DFT results

bare W(110), inhibitor layer of butanal (bound by butanal → C4H7O* + ½ H2), 1.48 nm² cell, 0.7 molecules per nm² | r²SCAN+rVV10 | average carbon–tungsten distance for the bonds that attach the adsorbate to the surface: 2.33 Å | average oxygen–tungsten distance for the bonds that attach the adsorbate to the surface: 2.15 Å | mean Q<sub>Bader</sub> of a molecule's largest adsorbed fragment: -1.14 e | Δμ per cell vs. the uninhibited surface (positive for positive end outward): 0.43 e Å